DFT results

rearranged form of bare monoclinic HfO2(001), then modified (added HCl: 5.7 per nm²), recoil ejection of HfCl from the surface, 15.44 eV kick of the HfCl group as a whole away from the surface along its normal, attached through 5 Hf-O and 1 Hf-Cl bonds, Hf 2.21 Å below the topmost atom, 1.06 nm² cell at 0 K, one trajectory, fragment = kicked atoms with any co-departing ligands, minus dropped ones | r2SCAN molecular dynamics (remark: may be off, as the trajectory didn't conserve energy well) | force pulling the departing fragment back at t = 162.95 fs: -1.52 eV/Å | force pulling the departing fragment back at t = 220.01 fs: -1.74 eV/Å | force pulling the departing fragment back at t = 279.72 fs: -0.32 eV/Å | force pulling the departing fragment back at t = 339.57 fs: 3.32 eV/Å